## cubic SrPtSi(211) surface [No. 198]
DFT-r2SCAN results
surface energy: 1.2 J/m²

## MnPtAl [P63/mmc], (11-20) surface
DFT-r2SCAN results
surface energy: 1.8 J/m²

## monoclinic Dy2Fe15Co2C(010) surface [No. 12]
DFT-r2SCAN results
surface energy: 2.1 J/m²

## cubic TaNb12In3(111) surface [No. 202]
DFT-r2SCAN results
surface energy: 2.0 J/m²

## orthorhombic Mg6Pt(101) surface [No. 63]
DFT-r2SCAN results
surface energy: 0.9 J/m²

## orthorhombic Sr3Ag6Cd5(010) surface [No. 71]
DFT-r2SCAN results
surface energy: 0.7 J/m²

## quaternary Heusler TiFeCoAl(331) surface, spin-unpolarized
DFT-r2SCAN results
remark: may be polar
surface energy: 3.3 J/m²

## orthorhombic TiV2Cr(012) surface [No. 71]
DFT-r2SCAN results
surface energy: 2.1 J/m²

## tetragonal BaZnSn3(112) surface [No. 107]
DFT-r2SCAN results
surface energy: 0.4 J/m²

## tetragonal Hg8In(110) surface [No. 139]
r²SCAN+rVV10 results
surface energy: 0.5 J/m²

## orthorhombic NdMg4Ga2(010) surface [No. 65]
DFT-r2SCAN results
surface energy: 0.8 J/m²

## hexagonal Ni2Si(10-12) surface, spin-unpolarized
DFT-PBEsol results
surface energy: 2.1 J/m²

## monoclinic Mg3SeS2(13-3) surface [No. 9]
r²SCAN+rVV10 results
surface energy: 0.7 J/m²

## orthorhombic Tm2S3(013) surface [No. 62]
r²SCAN+rVV10 results
surface energy: 0.9 J/m²

## monoclinic Cu2SiTe3(001) surface [No. 9]
DFT-r2SCAN results
remark: may be polar
surface energy: 0.4 J/m²

## monoclinic NaCaMgFeSi4O12(110) surface [No. 5]
r²SCAN+U results
surface energy: 1.0 J/m²

## tetragonal VCr8(100) surface [No. 139]
DFT-r2SCAN results
surface energy: 2.5 J/m²

## famatinite-type InGa3P4 [I-42m], (103) surface
DFT-r2SCAN results
surface energy: 1.0 J/m²

## CuAu-type NiPt(101) surface
r²SCAN+rVV10 results
surface energy: 2.1 J/m²

## tetragonal TlGaTe2(301) surface [No. 140]
r²SCAN+rVV10 results
surface energy: 0.4 J/m²

## orthorhombic ScRhSi2(011) surface [No. 62]
DFT-r2SCAN results
surface energy: 1.8 J/m²

## rhombohedral Y3Cu2Al7(10-14) surface [No. 166]
DFT-r2SCAN results
surface energy: 1.5 J/m²

## cubic Sc2Ir6B(331) surface [No. 225]
DFT-PBEsol results
surface energy: 2.9 J/m²

## Ni5O6 [C2/m], (131) surface
DFT-r2SCAN results
surface energy: 1.1 J/m²

## rhombohedral Ac2Ga2Te(01-15) surface [No. 166]
r²SCAN+rVV10 results
surface energy: 0.8 J/m²

## orthorhombic Sr3Pd2As3(041) surface [No. 63]
DFT-r2SCAN results
surface energy: 0.7 J/m²

## orthorhombic InVO4(011) surface [No. 63]
DFT-r2SCAN results
surface energy: 0.7 J/m²

## monoclinic AgCd2GaSe2S2(31-3) surface [No. 8]
r²SCAN+rVV10 results
surface energy: 0.4 J/m²

## Li4SrPt [Pmma], (100) surface
DFT-r2SCAN results
surface energy: 0.5 J/m²

## cubic ordered Ga0.75Al0.25Sb(100) surface [No. 215]
DFT-r2SCAN results
surface energy: 0.7 J/m²

## monoclinic LaCuTeS(11-1) surface [No. 14]
r²SCAN+rVV10 results
surface energy: 0.7 J/m²

## monoclinic Sr2BiScO6(11-2) surface [No. 14]
DFT-r2SCAN results
surface energy: 1.2 J/m²